When Ag2AlGaO4 (R-3m) (2 + 2 superlattice) is calculated with GGA-PBEsol (remark: doubtful), the reciprocal of the direction-averaged inverse hole effective mass is 0.757 m₀.